We ran r2SCAN+rVV10 on the (112) surface of tetragonal (P42/nmc) HfO2 (indexed on the primitive cell, with water at a chemical potential of -1.5 eV from a free molecule's energy at 0 K, lowest termination found) (remark: not checked against measurements) and found that its water coverage is 2.7 H2O per nm².